Relaxed structures from a DFT study of an O vacancy near the interface of SiO2 on Si3N4 (model 2)

They can include metastable forms and reference structures, such as a clean host or a free molecule. Learned potentials proposed many of the starting structures, and made any amorphous part.

A periodic cell (H17N81O71Si94, charge +2), relaxed in HSE06:
263
Lattice="11.3 0 0 0 11.3 0 -0.2279 0.9257 25.4412" pbc="T T T"
Si 10.099 3.713 -0.002
Si 1.538 0.643 0.147
O 9.873 2.11 0.124
O 3.124 3.38 0.143
O 10.491 9.25 0.144
H 6.337 5 0.367
H 2.435 9.154 0.663
N 7.249 5.153 0.777
O 10.688 6.528 0.825
Si 8.719 1.264 0.909
N 2.105 5.807 0.858
H 7.633 8.976 0.882
O 2.93 0.92 0.986
H 2.646 6.619 1.127
N 7.008 8.266 1.224
N 0.355 0.148 1.26
Si 0.248 9.698 1.296
N 7.36 2.329 1.386
Si 3.118 2.459 1.477
N 1.852 9.088 1.489
N 9.6 4.206 1.575
Si 7.339 6.606 1.659
Si 7.902 3.936 1.81
H 5.678 0.422 1.953
N 1.6 2.992 2.23
Si 1.75 4.802 2.197
Si 10.205 5.723 2.164
Si 6.028 1.774 2.42
N 9.232 0.825 2.524
N 4.511 2.724 2.5
Si 5.909 8.338 2.532
N 5.908 6.655 2.561
Si 10.823 0.182 2.772
N 8.758 6.498 2.755
N 10.835 9.76 2.848
N 4.349 8.903 2.911
N 0.385 5.532 3.037
Si 2.708 9.306 2.978
H 5.348 6 3.065
H 2.707 0.359 3.222
H 10.117 9.14 3.188
N 7.51 4.257 3.518
N 2.779 4.881 3.579
N 2.832 10.85 3.803
Si 1.127 2.452 3.884
Si 3.817 3.522 3.933
Si 8.477 1.244 4.007
N 6.811 1.742 4.002
N 0.287 0.953 4.118
N 6.495 8.918 4.112
Si 8.188 5.678 4.171
N 1.994 8.27 4.162
H 1.012 8.521 4.248
Si 1.231 5.065 4.468
N 2.687 2.406 4.598
Si 4.832 8.79 4.577
Si 6.733 3.337 4.744
N 0.371 3.632 4.918
N 9.196 2.466 5.073
N 5.067 3.759 5.095
N 9.594 5.481 5.218
N 4.288 7.207 5.191
N 8.86 11.283 5.212
N 7.064 6.415 5.283
Si 7.332 8.133 5.351
Si 3.364 11.148 5.419
Si 2.626 7.397 5.46
N 9.014 8.26 5.548
Si 10.101 3.859 5.619
Si 0.44 0.301 5.764
N 1.762 5.917 5.79
N 4.277 9.792 5.819
N 11.221 9.93 5.909
Si 9.479 9.864 5.96
N 4.315 1.104 6.197
Si 2.878 2.024 6.229
Si 5.559 6.707 6.167
N 2 0.508 6.342
Si 9.226 1.285 6.296
N 7.359 3.806 6.313
Si 9.59 6.809 6.379
N 6.267 8.236 6.737
Si 4.902 3.858 6.849
N 10.783 1.172 6.944
N 2.118 8.022 7.039
Si 0.592 8.837 7.07
N 3.211 3.44 7.198
N 11.042 7.271 7.177
Si 5.312 9.58 7.191
N 5.489 5.469 7.338
Si 1.28 6.478 7.29
N 10.185 3.857 7.439
Si 7.257 5.21 7.36
N 8.84 10.039 7.554
N 6.135 11.027 7.597
Si 5.05 1.064 7.71
N 8.221 1.448 7.66
N 8.625 6.223 7.68
Si 7.335 2.876 7.786
N 5.657 2.642 7.886
Si 10.786 2.399 8.139
H 8.938 9.224 8.146
Si 7.728 11.17 8.142
H 0.119 10.63 8.442
H 3.631 8.731 8.537
N 0.388 9.659 8.544
Si 2.33 3.782 8.594
Si 9.332 4.92 8.617
N 1.839 5.479 8.639
N 4.415 9.367 8.61
N 1.056 2.69 8.71
N 7.776 4.183 8.788
N 4.169 0.771 9.233
H 7.741 11.032 9.568
N 10.259 1.959 9.857
Si 4.388 10.478 9.869
Si 2.225 6.354 10.029
H 4.522 7.143 9.962
Si 0.05 9.012 10.027
N 10.241 5.359 10.069
N 3.547 7.378 10.053
N 3.134 3.411 10.165
Si 0.596 2.215 10.297
Si 3.448 1.731 10.405
N 1.084 7.641 10.488
H 7.254 8.107 10.494
N 9.915 8.158 10.531
N 1.849 1.183 10.811
Si 10.779 6.771 10.929
N 2.961 10.033 10.925
N 0.197 10.245 11.143
N 5.668 10.57 11.068
Si 2.829 8.378 11.21
N 7.731 1.488 11.252
Si 8.405 8.559 11.274
Si 9.361 2 11.384
H 7.085 2.254 11.395
N 0.564 3.504 11.413
N 8.575 10.259 11.391
Si 2.169 3.954 11.515
Si 10.491 4.511 11.592
N 2.266 5.595 11.57
Si 1.659 10.999 11.563
Si 7.209 11.228 11.672
N 4.261 1.394 12.008
Si 10.087 10.652 12.006
O 7.079 5.925 12.06
N 9.243 3.537 12.184
N 10.337 1.002 12.435
N 10.798 6.017 12.457
Si 5.023 11.153 12.537
O 4.502 5.234 12.742
N 3.144 7.81 12.766
O 2.643 3.384 12.995
Si 3.135 6.122 12.954
N 8.328 8.146 12.957
Si 6.025 5.24 13.128
Si 3.452 2.093 13.251
N 6.534 11.237 13.311
N 1.534 11.303 13.309
Si 7.744 6.638 13.419
O 6.745 3.82 13.501
H 3.46 8.44 13.485
O 3.967 10.378 13.471
N 10.319 10.129 13.623
Si 8.414 3.868 13.675
Si 11.172 11.608 13.832
N 8.831 5.486 14.128
Si 10.363 6.245 14.162
Si 9.206 9.016 14.21
O 6.345 6.398 14.266
O 2.623 5.71 14.401
Si 2.842 11.124 14.379
O 3.459 1.369 14.641
O 8.821 2.764 14.785
O 10.069 7.745 14.761
Si 6.872 10.922 14.988
O 8.108 9.833 15.111
O 0.161 5.625 15.153
O 0.02 0.856 15.305
Si 1.681 5.482 15.695
O 5.558 10.26 15.684
O 7.137 1.031 15.767
O 2.845 10.419 15.79
Si 8.258 2.137 16.194
O 1.802 3.967 16.235
Si 4.249 10.051 16.608
O 2.156 6.574 16.771
Si 10.916 0.785 16.896
O 9.362 1.216 16.952
O 4.031 8.509 16.958
O 7.788 3.422 17.076
O 2.972 1.924 17.364
O 8.984 5.885 17.433
O 0.407 2.015 17.541
Si 1.728 2.938 17.49
O 0.022 10.613 17.464
O 10.663 7.987 17.563
Si 2.945 7.597 17.756
O 4.332 11.018 17.876
Si 7.875 4.799 17.98
O 6.388 5.468 18.099
O 1.782 8.625 18.346
Si 0.218 9.185 18.272
Si 10.076 6.682 18.353
Si 3.743 1.078 18.505
O 3.943 6.72 18.71
O 0.058 5.774 18.786
O 1.757 3.774 18.852
O 4.933 2.018 19.043
Si 5.257 5.874 19.221
O 8.485 4.465 19.429
O 2.724 0.726 19.719
O 9.377 7.238 19.708
O 10.821 9.416 19.73
O 4.667 4.505 19.848
Si 0.809 4.71 19.767
O 8.76 2.037 20.151
Si 4.938 3.004 20.334
O 10.908 3.796 20.39
O 6.028 6.664 20.411
Si 9.304 3.563 20.483
Si 9.848 8.465 20.655
O 1.867 5.397 20.779
O 6.396 11.712 20.828
Si 7.456 1.628 21.032
O 6.415 2.898 20.999
Si 2.934 1.083 21.295
O 3.731 2.517 21.326
O 8.516 9.137 21.285
O 10.779 7.92 21.858
O 3.956 11.286 21.927
O 8.861 3.952 21.974
Si 5.908 6.462 22.026
O 1.51 1.074 22.066
Si 2.656 6.016 22.08
O 4.278 6.23 22.215
O 2.1 7.529 22.157
Si 5.545 11.276 22.18
O 8.133 1.269 22.465
O 6.1 9.817 22.458
O 6.61 5.156 22.639
Si 7.518 9.066 22.581
O 1.095 9.9 22.572
O 6.875 7.579 22.744
Si 0.813 8.326 22.671
Si 0.779 11.371 23.133
Si 7.9 4.387 23.201
O 2.141 5.044 23.263
O 10.473 11.52 23.397
O 5.851 0.904 23.497
Si 7.314 1.535 23.838
O 8.389 9.781 23.782
O 7.235 3.13 23.991
O 8.887 5.146 24.235
O 0.591 7.956 24.212
Si 9.35 10.932 24.461
O 1.063 2.82 24.575
Si 1.575 4.367 24.601
O 1.502 11.596 24.581
N 0.16 5.239 25.101
N 8.241 12.172 25.151
Si 0.435 6.924 25.407

A periodic cell (H17N81O71Si94, charge +1, net moment 1 μB), relaxed in HSE06:
263
Lattice="11.3 0 0 0 11.3 0 -0.2279 0.9257 25.4412" pbc="T T T"
Si 1.541 0.656 0.141
O 9.874 2.123 0.114
O 3.128 3.389 0.139
O 10.5 9.263 0.131
H 6.336 5.009 0.374
H 2.445 9.173 0.663
N 7.254 5.161 0.771
O 10.692 6.538 0.823
Si 8.723 1.277 0.906
N 2.109 5.814 0.856
H 7.64 8.982 0.887
O 2.934 0.93 0.976
H 2.647 6.627 1.131
N 7.009 8.273 1.218
N 0.357 0.16 1.25
Si 0.253 9.711 1.289
N 7.362 2.34 1.379
Si 3.121 2.468 1.476
N 1.858 9.104 1.486
N 9.604 4.217 1.568
Si 7.34 6.613 1.658
Si 7.905 3.945 1.809
H 5.683 0.432 1.944
N 1.602 2.998 2.225
Si 1.753 4.809 2.198
Si 10.209 5.732 2.163
Si 6.032 1.784 2.418
N 9.237 0.838 2.517
N 4.514 2.732 2.497
N 5.899 6.662 2.543
Si 5.91 8.347 2.53
Si 10.827 0.194 2.768
N 8.76 6.505 2.751
N 10.835 9.772 2.836
N 4.352 8.914 2.911
N 0.389 5.541 3.033
Si 2.712 9.316 2.982
H 5.367 6.016 3.088
H 2.674 0.37 3.244
H 10.135 9.146 3.197
N 7.514 4.265 3.512
N 2.782 4.886 3.575
N 2.838 10.857 3.808
Si 1.132 2.459 3.886
Si 3.821 3.527 3.937
Si 8.482 1.25 4.006
N 6.815 1.75 3.995
N 0.294 0.959 4.11
N 6.5 8.927 4.103
Si 8.195 5.684 4.172
N 1.998 8.27 4.155
H 1.021 8.533 4.258
Si 1.234 5.072 4.471
N 2.69 2.414 4.601
Si 4.838 8.798 4.58
Si 6.739 3.345 4.746
N 0.37 3.639 4.91
N 9.2 2.47 5.066
N 5.074 3.767 5.092
N 9.601 5.485 5.21
N 4.294 7.211 5.183
N 8.868 11.287 5.199
N 7.064 6.428 5.261
Si 7.338 8.141 5.344
Si 3.369 11.156 5.43
Si 2.632 7.401 5.459
N 9.022 8.264 5.536
Si 10.102 3.862 5.622
Si 0.442 0.304 5.763
N 1.771 5.92 5.788
N 4.28 9.797 5.82
N 11.227 9.932 5.895
Si 9.486 9.867 5.952
N 4.313 1.111 6.208
Si 2.879 2.033 6.239
Si 5.567 6.713 6.16
N 1.999 0.515 6.338
Si 9.23 1.288 6.294
N 7.371 3.814 6.307
Si 9.596 6.813 6.376
N 6.27 8.244 6.724
N 10.787 1.18 6.934
Si 4.901 3.862 6.851
N 2.122 8.027 7.029
Si 0.596 8.837 7.064
N 3.215 3.454 7.194
N 11.051 7.27 7.165
Si 5.317 9.588 7.198
N 5.498 5.474 7.33
Si 1.293 6.477 7.297
N 10.188 3.857 7.431
Si 7.261 5.208 7.37
N 8.84 10.048 7.537
N 6.138 11.041 7.578
Si 5.041 1.07 7.736
N 8.223 1.452 7.65
N 8.628 6.224 7.671
Si 7.339 2.878 7.782
N 5.663 2.65 7.877
Si 10.8 2.404 8.143
Si 7.726 11.175 8.135
H 8.989 9.265 8.159
H 0.153 10.637 8.444
N 0.376 9.654 8.53
Si 2.349 3.779 8.615
Si 9.342 4.922 8.614
N 1.849 5.481 8.638
H 3.7 8.686 8.6
N 4.443 9.373 8.623
N 1.069 2.693 8.692
N 7.783 4.185 8.783
N 4.18 0.783 9.249
H 7.752 11.024 9.556
N 10.279 1.964 9.842
Si 4.394 10.489 9.886
Si 2.222 6.342 10.046
H 4.517 7.105 10.036
Si 0.051 9.017 10.023
N 10.25 5.361 10.052
N 3.547 7.373 10.059
N 3.146 3.416 10.164
Si 0.627 2.211 10.291
Si 3.492 1.743 10.478
N 1.077 7.638 10.471
H 7.251 8.104 10.485
N 9.91 8.16 10.512
N 1.868 1.174 10.786
Si 10.779 6.777 10.911
N 2.952 10.031 10.904
N 0.194 10.258 11.121
N 5.676 10.579 11.071
N 7.745 1.491 11.216
Si 2.826 8.388 11.21
Si 8.401 8.562 11.264
Si 9.375 2.001 11.371
H 7.094 2.251 11.369
N 0.58 3.505 11.395
N 8.572 10.26 11.369
Si 2.198 3.921 11.556
Si 10.518 4.509 11.578
N 2.256 5.582 11.576
Si 1.663 11.013 11.568
Si 7.211 11.236 11.663
N 4.334 1.467 12.012
O 7.106 5.927 12.05
Si 10.084 10.656 11.987
N 9.266 3.541 12.168
N 10.332 1.002 12.421
N 10.803 6.026 12.436
Si 5.024 11.24 12.521
O 4.537 5.302 12.672
N 3.116 7.819 12.767
Si 3.143 6.126 12.936
N 8.328 8.147 12.947
O 2.691 3.333 12.964
Si 6.044 5.235 13.111
N 1.506 11.248 13.296
N 6.555 11.272 13.299
Si 3.971 2.448 13.405
Si 7.761 6.635 13.411
O 3.975 10.428 13.427
O 6.792 3.83 13.48
H 3.408 8.463 13.487
N 10.3 10.13 13.601
Si 8.449 3.877 13.66
Si -0.113 11.593 13.81
N 8.858 5.492 14.124
Si 10.381 6.265 14.138
Si 9.2 9.023 14.195
O 6.367 6.383 14.262
Si 2.87 11.253 14.305
O 2.687 5.711 14.406
O 3.489 1.43 14.578
O 8.849 2.781 14.785
O 10.07 7.755 14.752
Si 6.878 10.939 14.963
O 0.197 5.657 15.118
O 8.105 9.836 15.106
O -0.011 0.856 15.286
Si 1.709 5.501 15.67
O 5.57 10.281 15.666
O 2.855 10.504 15.722
O 7.158 1.04 15.763
Si 8.271 2.149 16.18
O 1.803 3.998 16.238
Si 4.225 10.103 16.54
O 2.157 6.596 16.761
Si 10.919 0.799 16.873
O 4.003 8.557 16.91
O 9.37 1.246 16.969
O 7.793 3.437 17.067
O 2.992 1.962 17.361
O 8.991 5.901 17.426
O 0.426 2.021 17.52
Si 1.735 2.956 17.472
O 0.021 10.632 17.463
O 10.663 8.008 17.56
Si 2.95 7.633 17.721
O 4.327 11.034 17.847
Si 7.88 4.812 17.96
O 6.396 5.49 18.084
Si 10.08 6.7 18.343
O 1.783 8.643 18.341
Si 0.223 9.206 18.26
Si 3.753 1.09 18.481
O 3.96 6.76 18.679
O 1.752 3.78 18.848
O 0.059 5.794 18.785
O 4.946 2.023 19.038
Si 5.258 5.898 19.195
O 8.481 4.485 19.419
O 2.736 0.738 19.704
O 9.38 7.253 19.702
O 10.829 9.43 19.727
O 4.668 4.525 19.823
Si 0.811 4.723 19.755
O 8.759 2.059 20.145
Si 4.937 3.024 20.313
O 10.906 3.817 20.387
O 6.027 6.677 20.398
Si 9.302 3.586 20.47
Si 9.853 8.482 20.644
O 1.868 5.406 20.774
O 6.403 11.731 20.825
Si 7.455 1.653 21.023
O 6.411 2.919 20.993
Si 2.94 1.101 21.275
O 3.73 2.54 21.309
O 8.519 9.156 21.274
O 10.774 7.939 21.858
O 3.961 11.311 21.923
O 8.858 3.974 21.964
Si 5.908 6.478 22.011
O 1.516 1.085 22.051
Si 2.656 6.027 22.071
O 4.278 6.245 22.205
O 2.098 7.539 22.152
Si 5.549 11.297 22.173
O 8.136 1.293 22.456
O 6.103 9.838 22.453
O 6.61 5.177 22.635
Si 7.521 9.085 22.569
O 1.1 9.911 22.57
O 6.875 7.598 22.727
Si 0.812 8.338 22.668
Si 0.785 11.386 23.122
Si 7.901 4.406 23.194
O 2.148 5.057 23.26
O 10.479 11.536 23.385
O 5.857 0.922 23.493
Si 7.32 1.554 23.831
O 8.394 9.798 23.771
O 7.237 3.149 23.984
O 8.892 5.162 24.226
O 0.596 7.966 24.21
Si 9.356 10.947 24.451
O 1.065 2.834 24.567
Si 1.58 4.38 24.598
O 1.507 11.612 24.57
N 0.163 5.251 25.093
N 8.248 12.187 25.142
Si 9.873 4.652 25.433
Si 0.439 6.935 25.406

A periodic cell (H17N81O71Si94), relaxed in HSE06:
263
Lattice="11.3 0 0 0 11.3 0 -0.2279 0.9257 25.4412" pbc="T T T"
Si 1.514 0.666 0.142
O 9.856 2.143 0.096
O 3.106 3.392 0.13
O 10.489 9.272 0.108
H 6.303 5.019 0.376
H 2.429 9.172 0.68
N 7.23 5.17 0.754
O 10.673 6.546 0.828
Si 8.71 1.292 0.897
N 2.087 5.815 0.87
H 7.61 8.988 0.926
O 2.91 0.935 0.968
N 0.328 0.16 1.241
H 2.619 6.625 1.163
N 6.967 8.277 1.227
N 7.34 2.345 1.349
Si 0.23 9.71 1.286
Si 3.092 2.472 1.471
N 1.83 9.101 1.494
N 9.581 4.227 1.554
Si 7.305 6.615 1.661
Si 7.88 3.95 1.791
H 5.659 0.437 1.9
N 1.57 2.994 2.216
Si 1.719 4.804 2.211
Si 10.182 5.737 2.17
Si 6.008 1.782 2.393
N 9.213 0.84 2.501
N 4.487 2.728 2.48
N 5.85 6.651 2.523
Si 5.863 8.337 2.545
N 8.726 6.501 2.748
Si 10.799 0.191 2.767
N 10.799 9.77 2.821
N 4.307 8.899 2.928
N 0.358 5.538 3.041
Si 2.67 9.309 3.005
H 5.345 6.007 3.097
H 10.127 9.132 3.211
H 2.712 0.37 3.259
N 7.486 4.252 3.486
N 2.749 4.875 3.579
N 2.811 10.848 3.824
Si 1.1 2.444 3.887
Si 3.787 3.513 3.928
Si 8.454 1.228 4.001
N 6.788 1.734 3.965
N 0.266 0.939 4.111
N 6.455 8.918 4.107
Si 8.161 5.665 4.168
N 1.947 8.287 4.186
H 0.993 8.605 4.343
Si 1.208 5.069 4.488
N 2.659 2.397 4.587
Si 4.795 8.791 4.607
Si 6.708 3.328 4.718
N 0.341 3.626 4.906
N 9.173 2.437 5.055
N 5.048 3.754 5.058
N 9.561 5.452 5.2
N 7.014 6.412 5.228
N 4.237 7.206 5.193
N 8.839 11.26 5.181
Si 7.303 8.119 5.337
Si 2.576 7.422 5.502
N 8.986 8.233 5.526
Si 3.332 11.133 5.456
Si 10.066 3.83 5.617
Si 0.408 0.267 5.776
N 1.744 5.917 5.803
N 4.236 9.774 5.864
N 11.189 9.9 5.931
Si 9.446 9.84 5.953
Si 5.523 6.698 6.145
N 4.267 1.102 6.197
Si 2.835 2.025 6.236
N 1.962 0.501 6.341
Si 9.199 1.256 6.294
N 7.346 3.792 6.267
Si 9.553 6.775 6.378
N 6.235 8.217 6.708
Si 4.859 3.851 6.813
N 10.758 1.154 6.921
N 3.183 3.472 7.148
N 2.045 8.031 7.061
Si 0.498 8.801 7.148
N 10.999 7.207 7.157
Si 5.315 9.57 7.228
N 5.455 5.451 7.297
Si 1.25 6.46 7.322
N 10.153 3.798 7.422
Si 7.201 5.171 7.352
N 8.787 10.034 7.52
N 6.131 11.051 7.49
N 8.194 1.434 7.649
Si 5.026 1.056 7.709
Si 7.29 2.845 7.736
N 8.574 6.166 7.653
N 5.621 2.64 7.819
Si 10.825 2.364 8.136
Si 7.688 11.157 8.131
H 9.131 9.387 8.217
N 1.119 2.655 8.624
Si 2.355 3.802 8.596
Si 9.262 4.826 8.575
N 0.082 9.502 8.622
H 11.171 10.489 8.598
N 7.692 4.14 8.748
N 1.812 5.484 8.661
N 4.622 9.35 8.738
H 4.152 8.46 8.946
N 4.257 0.783 9.261
H 7.708 10.977 9.554
N 10.374 1.897 9.831
N 10.078 5.222 10.027
Si 4.497 10.515 9.953
N 3.207 3.428 10.113
Si 2.203 6.404 10.058
N 3.692 7.269 10.063
Si 0.733 2.164 10.234
Si 0.017 8.814 10.177
H 4.569 6.828 10.302
N 1.36 7.832 10.419
Si 3.575 1.772 10.482
N 9.754 8.092 10.629
H 7.064 8.385 10.609
N 1.958 1.145 10.776
N 3.084 10.069 10.938
Si 9.622 6.481 11.081
Si 2.891 8.399 11.114
N 5.765 10.701 11.141
N 7.862 1.542 11.198
N 0.243 10.169 11.173
H 7.25 2.334 11.345
N 0.713 3.502 11.273
Si 9.51 1.966 11.373
Si 8.262 8.632 11.407
Si 2.296 3.974 11.507
Si 10.693 4.482 11.52
N 8.607 10.301 11.461
N 2.242 5.62 11.582
O 8.044 6.263 11.621
Si 1.726 10.973 11.56
Si 7.297 11.332 11.72
N 4.463 1.635 12.025
Si 10.151 10.61 12.032
N 9.504 3.479 12.194
N 10.428 0.959 12.431
O 4.647 5.354 12.371
N 10.709 6.009 12.353
Si 5.118 11.398 12.564
N 3.248 7.862 12.697
Si 3.278 6.178 12.821
O 2.732 3.397 12.94
O 7.02 3.754 13.106
N 8.153 8.201 13.118
Si 7.773 6.517 13.271
N 1.588 11.299 13.307
Si 4.099 2.671 13.394
Si 5.657 4.597 13.407
H 3.582 8.505 13.396
N 6.646 11.418 13.363
O 4.074 10.574 13.459
Si 8.596 3.848 13.585
N 10.335 10.11 13.665
Si -0.043 11.567 13.823
O 6.345 6.046 13.915
N 8.866 5.464 14.131
Si 10.397 6.258 14.062
O 2.925 5.734 14.348
Si 9.183 9.026 14.264
Si 2.966 11.428 14.29
O 3.657 1.604 14.549
O 10.081 7.727 14.733
O 8.88 2.791 14.786
O 0.337 5.692 14.93
Si 6.945 11.019 15.013
O 8.178 9.935 15.212
O 0.034 0.882 15.285
Si 1.833 5.564 15.532
O 5.63 10.352 15.7
O 2.927 10.716 15.735
O 7.183 1.11 15.855
Si 8.323 2.206 16.198
O 1.898 4.078 16.174
Si 4.263 10.21 16.534
O 2.194 6.677 16.65
Si 10.976 0.868 16.864
O 4 8.658 16.864
O 9.435 1.33 17
O 7.833 3.51 17.064
O 3.057 2.05 17.34
Si 1.799 3.048 17.411
O 9.016 5.968 17.414
O 0.496 2.106 17.471
O 10.668 8.091 17.545
O 0.07 10.712 17.495
Si 2.965 7.695 17.646
Si 7.907 4.882 17.948
O 4.362 11.092 17.881
O 6.417 5.555 18.064
Si 10.104 6.775 18.321
O 1.799 8.677 18.312
Si 0.251 9.27 18.253
Si 3.777 1.161 18.471
O 3.975 6.807 18.603
O 1.788 3.877 18.789
O 0.089 5.879 18.766
O 4.97 2.083 19.046
Si 5.262 5.959 19.16
O 8.49 4.561 19.417
O 2.733 0.831 19.681
Si 0.835 4.786 19.713
O 9.4 7.307 19.687
O 10.868 9.47 19.733
O 4.686 4.586 19.805
O 8.772 2.124 20.116
Si 4.951 3.088 20.312
O 10.927 3.871 20.334
Si 9.324 3.647 20.444
O 6.004 6.748 20.376
Si 9.877 8.526 20.637
O 1.883 5.444 20.762
O 6.43 11.782 20.787
Si 7.474 1.708 20.997
O 6.424 2.972 20.992
Si 2.947 1.162 21.256
O 3.738 2.604 21.306
O 8.534 9.193 21.257
O 8.893 4.021 21.947
O 10.781 7.97 21.859
O 3.98 11.364 21.873
O 1.529 1.111 22.045
Si 5.907 6.518 21.987
Si 2.658 6.044 22.075
Si 5.568 11.342 22.126
O 4.283 6.263 22.204
O 2.102 7.556 22.175
O 8.158 1.337 22.426
O 6.108 9.877 22.396
Si 7.523 9.122 22.541
O 6.633 5.218 22.585
O 1.115 9.931 22.571
O 6.87 7.639 22.707
Si 0.815 8.36 22.682
Si 0.793 11.409 23.114
Si 7.914 4.444 23.165
O 2.141 5.061 23.25
O 10.482 11.552 23.366
O 5.874 0.956 23.452
O 8.385 9.83 23.747
Si 7.335 1.589 23.801
O 7.239 3.185 23.942
O 8.887 5.196 24.212
O 0.586 7.987 24.221
Si 9.354 10.971 24.435
O 1.04 2.844 24.562
Si 1.561 4.389 24.592
O 1.502 11.629 24.564
N 8.247 0.913 25.113
N 0.147 5.268 25.078
Si 9.858 4.672 25.424
Si 0.424 6.948 25.416
